{"compound": "In₅NiY₃(101̄0) surface", "space_group": "P6̄2m, #189", "system": "12.8 Å thick layer", "method": "HSEsol", "remark": "doubtful", "work function [eV]": 3.74}
{"compound": "Al₂AgCo(1 0 0) surface", "space_group": "I4̄m2, #119", "system": "5.5 Å thick layer", "method": "PBEsol", "work function [eV]": 4.53}
{"compound": "Zn₄AgNi", "system": "(100) slab, t_film ≈ 13 Å, surface ∥ parent {001}_tet", "method": "HSE06", "work function [eV]": 3.69}
{"compound": "In₄SbTe₃(1 0 0) surface", "space_group": "I4/mmm, #139", "system": "15.3 Å thick layer", "method": "HSE06", "work function [eV]": 4.33}
{"compound": "Sn₃Co₂Y₃(0 1 0) surface", "space_group": "C2/m, #12", "system": "4.3 Å thick layer", "method": "AM05", "work function [eV]": 3.66}
{"compound": "Pd₄BaB(0 0 1) surface", "space_group": "Pnma, #62", "system": "6.0 Å thick layer", "method": "HSE06", "work function [eV]": 2.74}
{"compound": "Ni₃Mo(101̄0) surface", "space_group": "P6₃/mmc, #194", "system": "8.7 Å thick layer", "method": "r2SCAN", "work function [eV]": 4.64}
{"compound": "boron monoselenide", "system": "neutral B-site vacancy (VB) in a sheet, 36-site supercell", "method": "TM", "remark": "doubtful", "work function [eV]": 5.18}
{"compound": "CrNaSe₂(112̄0) surface", "space_group": "R3m, #160", "system": "3.7 Å thick layer", "method": "r2SCAN+SOC", "work function [eV]": 4.34}
{"compound": "In₃Zr₃Sc", "system": "(0001) slab, ~12 Å thick, indexed on the ordered crystal's axes", "method": "r2SCAN", "work function [eV]": 3.97}
{"compound": "RuV₂Ta(1 1 0) surface", "space_group": "F4̄3m, #216", "system": "6.5 Å thick layer", "method": "r2SCAN+SOC", "work function [eV]": 4.68}
{"compound": "NbZr₃HfN₅(1 1 0) surface", "space_group": "I4mm, #107", "system": "9.0 Å thick layer", "method": "HSE06", "work function [eV]": 2.14}